We ran r2SCAN on a (100)-oriented CrB-type TiB surface (9.8 Å film) and found that its surface energy σ is 3.4 J m⁻².
We ran mBEEF on a (001)-oriented Sr3Si2As4 surface (C2/c) (6.2 Å film) (remark: doubtful: it includes the strain energy of another functional's geometry) and found that its surface energy σ is 0.4 J m⁻².